Computed values

Within r2SCAN, KTcO2F in P4/mmm is found to have an enthalpy of formation of -2.01 eV/atom.

Within r2SCAN, CaFeAs2 in P-1 is found to have a calculated VBM–CBM gap of 0.00 eV.

PbSc2S4 in Pnma was studied in r2SCAN, where its calculated VBM–CBM gap equals 1.91 eV.

Within r2SCAN, monoclinic La1 O6 Os2 in P21/m, #11 is found to have a cell volume per atom of 12.5 Å3/atom.

monoclinic Bi3 Lu1 O4 Se2 in Cm, #8 was studied in r2SCAN+rVV10, where its net magnetic moment μ equals 0.00 μB per atom.

Bi3SeS2I3 in P31m was studied in r2SCAN+D4, where its net magnetic moment μ equals 0.00 μB per atom.

tetragonal Ca1 Hf1 Pt2 Sb2 in P-4m2, #115 (gap: HSE06, wavelength: 589, thickness: 500) was studied in r2SCAN with independent particles and HSE06's gap, where absorption reaches 1 per μm (remark: by direct transitions alone, 0.18 eV above the indirect gap), where its photon energy at α = 1 × 10⁴ cm⁻¹ equals 1.11 eV.

Within r2SCAN, MgTi2Tl in P4/mmm is found to have a density of 7.01 g/cc, an E_coh of 3.33 eV/atom and a total density of states (TDOS) at EF of 0.30 per eV per atom.

Within r2SCAN, tetragonal Mn1 Si1 Sr1 in P4/nmm, #129 is found to have a density of 4.03 g/cc, an E_hull (compound itself excluded from the hull) of -63 meV/atom, an E_coh of 3.69 eV/atom and a total density of states (TDOS) at EF of 0.03 per eV per atom.

orthorhombic Rh3 Sn1 in Pmmn, #59 was studied in PBE, where its net magnetic moment μ equals 0.00 μB per atom.

Within r2SCAN, orthorhombic Tc4CH in Cmcm, #63 is found to have an enthalpy of formation of 0.06 eV/atom.

Within PBEsol+DMFT at 600 K with a fixed double counting, Co7Zn in Im-3m (double counting: fixed, kelvin: 600) is found to have a proportion of states on the magnetic ions at the poorer edge of the DMFT band gap, defined as 0 if the gap is absent or set by a broad band of 0.0 % and a site-averaged persistent magnetic moment μ_Co in DMFT of 1.1 μ_B.